amorphous HfO2 with 6.7×10¹⁴ OH/cm², tetrakis(dimethylamido)hafnium adsorbed on a full inhibitor layer of (dimethylamino)dimethyl(3,3,3-trifluoropropyl)silane (bound by SiMe2(C2H4CF3)(NMe2) + H* → SiC5H10F3* + C2H7N; 1.7 per nm²), supercell area of 1.19 nm² / transition-state theory on HSE06-D3(BJ)//r²SCAN+rVV10 (remark: not checked against measurements; one patch of a glass that a learned potential made; with estimated vibrations) / Arrhenius activation energy E_a,des for desorption of the intact molecule, T = 250 °C: 0.73 eV / lg(k_des/s⁻¹), molecular desorption, T = 150 °C: 10.3 / lg(k_des/s⁻¹), molecular desorption, T = 250 °C: 12.0
clean (0001) facet of Ru, bis(ethylcyclopentadienyl)ruthenium adsorbed on a full inhibitor layer of FC6H4NH2 (bound by FC6H4NH2 → C6H5NF* + ½ H2; 2.5 per nm²), less one molecule per cell,, supercell area of 1.57 nm² / transition-state theory on rev-vdW-DF2//r²SCAN+rVV10 (remark: not checked against measurements; with estimated vibrations) / Arrhenius activation energy E_a,des for desorption of the intact molecule, T = 250 °C: 0.76 eV / lg(k_des/s⁻¹), molecular desorption, T = 150 °C: 9.2 / lg(k_des/s⁻¹), molecular desorption, T = 250 °C: 11.0 / lg(k_des/s⁻¹), molecular desorption, T = 350 °C: 12.1
methylated amorphous SiO2 (a model of SiOCH), with 2.8 Si-CH3 and 1.4 OH per nm², bis(hexafluoroacetylacetonato)copper adsorbed, 2.90 nm² cell / transition-state theory on HSE06-D3(BJ)//r²SCAN+rVV10 (remark: not checked against measurements; one patch of a glass that a learned potential made; the slab may have a lower form) / Arrhenius activation energy E_a,des for desorption of the intact molecule, T = 250 °C: 1.05 eV / lg(k_des/s⁻¹), molecular desorption, T = 150 °C: 6.3 / lg(k_des/s⁻¹), molecular desorption, T = 250 °C: 8.7 / lg(k_des/s⁻¹), molecular desorption, T = 350 °C: 10.3 / lg(k_des/s⁻¹), molecular desorption, T = 450 °C: 11.5
amorphous Si3N4 with 4.3 NH2 and 4.3 NH per nm², HfCl4 adsorbed on a full inhibitor layer of (3-aminopropyl)triethoxysilane (bound by APTES → SiC9H22NO3* + H*; 1.7 per nm²), 1.16 nm² cell / transition-state theory on optB88-vdW//r²SCAN+rVV10 (remark: not checked against measurements; one patch of a glass that a learned potential made; the reference layer relaxed to a lower form; the slab has a lower form; with estimated vibrations) / Arrhenius activation energy E_a,des for desorption of the intact molecule, T = 250 °C: 1.76 eV / lg(k_des/s⁻¹), molecular desorption, T = 150 °C: -3.9 / lg(k_des/s⁻¹), molecular desorption, T = 250 °C: 0.2 / lg(k_des/s⁻¹), molecular desorption, T = 350 °C: 2.9
TiN (100), bare, hydridodimethylaluminium adsorbed on a full inhibitor layer of butanethiol (bound by BuSH → C4H9S* + ½ H2; 5.6 per nm²), less one molecule per cell,, supercell area of 1.78 nm² / transition-state theory on r²SCAN+rVV10 (remark: not checked against measurements; the reference layer relaxed to a lower form; with estimated vibrations) / Arrhenius activation energy E_a,des for desorption of the intact molecule, T = 250 °C: 1.18 eV / log10(A_des / s⁻¹) for molecular desorption at 250 °C: 19.9 / lg(k_des/s⁻¹), molecular desorption, T = 150 °C: 5.8 / lg(k_des/s⁻¹), molecular desorption, T = 250 °C: 8.5 / lg(k_des/s⁻¹), molecular desorption, T = 350 °C: 10.3
clean (110) facet of W, tetrakis(dimethylamido)hafnium adsorbed on a full inhibitor layer of benzoic acid (bound by PhCOOH → C7H5O2* + ½ H2; 2.0 per nm²), less one molecule per cell,, supercell area of 1.48 nm² / transition-state theory on optB88-vdW//r²SCAN+rVV10 (remark: not checked against measurements; with estimated vibrations) / Arrhenius activation energy E_a,des for desorption of the intact molecule, T = 250 °C: 1.76 eV / lg(k_des/s⁻¹), molecular desorption, T = 150 °C: 2.7 / lg(k_des/s⁻¹), molecular desorption, T = 250 °C: 6.7 / lg(k_des/s⁻¹), molecular desorption, T = 350 °C: 9.4
amorphous MoO3 with 4.1 OH per nm² (a model of molybdenum's native oxide), H2O adsorbed on a full inhibitor layer of bis(dimethylamino)dimethylsilane (bound by SiMe2(NMe2)2 + H* → SiC4H12N* + C2H7N; 2.0 per nm²), 1.46 nm² cell / transition-state theory on HSE06-D3(BJ)//r²SCAN+rVV10 (remark: r2SCAN+rVV10 missed its lab check on layers' densities and losses; one patch of a glass that a learned potential made) / Arrhenius activation energy E_a,des for desorption of the intact molecule, T = 250 °C: 0.70 eV / lg(k_des/s⁻¹), molecular desorption, T = 150 °C: 8.2 / lg(k_des/s⁻¹), molecular desorption, T = 250 °C: 9.8 / lg(k_des/s⁻¹), molecular desorption, T = 350 °C: 10.8 / lg(k_des/s⁻¹), molecular desorption, T = 450 °C: 11.6
non-crystalline Al2O3 with an areal fluorine density of 7.2 atoms nm⁻², tricarbonyl(trimethylenemethane)ruthenium adsorbed on a full inhibitor layer of aniline (bound by aniline → aniline*; 0.9 per nm²), supercell area of 1.11 nm² / transition-state theory on HSE06-D3(BJ)//r²SCAN+rVV10 (remark: not checked against measurements; one patch of a glass that a learned potential made; the slab has a lower form; with estimated vibrations) / Arrhenius activation energy E_a,des for desorption of the intact molecule, T = 250 °C: 0.62 eV / lg(k_des/s⁻¹), molecular desorption, T = 150 °C: 10.2 / lg(k_des/s⁻¹), molecular desorption, T = 250 °C: 11.6 / lg(k_des/s⁻¹), molecular desorption, T = 350 °C: 12.5
bare Mo(110), MoF6 adsorbed on a full inhibitor layer of butanethiol (bound by BuSH → C4H9S* + ½ H2; 5.9 per nm²), less one molecule per cell,, 1.54 nm² cell / transition-state theory on optB88-vdW//r²SCAN+rVV10 (remark: not checked against measurements; with estimated vibrations) / Arrhenius activation energy E_a,des for desorption of the intact molecule, T = 400 °C: 1.96 eV / lg(k_des/s⁻¹), molecular desorption, T = 250 °C: -2.7 / lg(k_des/s⁻¹), molecular desorption, T = 400 °C: 1.6 / lg(k_des/s⁻¹), molecular desorption, T = 550 °C: 4.2
uncovered cubic TaN(100) in a distorted form, tetrakis(dimethylamido)hafnium adsorbed on a full inhibitor layer of (dimethylamino)trimethylsilane (bound by SiMe3(NMe2) → SiC5H14N* + ½ H2; 1.9 per nm²), less one molecule per cell,, supercell area of 1.54 nm² / transition-state theory on r²SCAN+rVV10 (remark: not checked against measurements; the ideal slab's distortion is peculiar to this cell; with estimated vibrations) / Arrhenius activation energy E_a,des for desorption of the intact molecule, T = 250 °C: 1.69 eV / log10(A_des / s⁻¹) for molecular desorption at 250 °C: 25.6 / lg(k_des/s⁻¹), molecular desorption, T = 150 °C: 5.5 / lg(k_des/s⁻¹), molecular desorption, T = 250 °C: 9.3 / lg(k_des/s⁻¹), molecular desorption, T = 350 °C: 11.9
bare Cu(110), HfCl4 adsorbed on a full inhibitor layer of aniline (bound by aniline → C6H6N* + ½ H2; 3.7 per nm²), 1.08 nm² cell / transition-state theory on optB88-vdW//r²SCAN+rVV10 (remark: not checked against measurements; with estimated vibrations) / Arrhenius activation energy E_a,des for desorption of the intact molecule, T = 250 °C: 0.61 eV / lg(k_des/s⁻¹), molecular desorption, T = 150 °C: 10.1 / lg(k_des/s⁻¹), molecular desorption, T = 250 °C: 11.5 / lg(k_des/s⁻¹), molecular desorption, T = 350 °C: 12.4
amorphous WO3, OH coverage 4.1 nm⁻² (native WOx model), MoCl5 adsorbed on a full inhibitor layer of ethanol (bound by EtOH + OH* → C2H5O* + H2O; 3.4 per nm²), supercell area of 1.46 nm² / transition-state theory on optB88-vdW//r²SCAN+rVV10 (remark: not checked against measurements; one patch of a glass that a learned potential made; with estimated vibrations) / Arrhenius activation energy E_a,des for desorption of the intact molecule, T = 400 °C: 1.04 eV / lg(k_des/s⁻¹), molecular desorption, T = 250 °C: 7.2 / lg(k_des/s⁻¹), molecular desorption, T = 400 °C: 9.5 / lg(k_des/s⁻¹), molecular desorption, T = 550 °C: 10.9